{"compound": "Fe16IrAu", "space_group": "C2/m", "method": "DFT (r2SCAN)", "remark": "doubtful: it includes the strain energy of another functional's geometry", "energy of mixing from Fe8Ir and Fe8Au in the I4/mmm structure [meV/atom]": 6.757}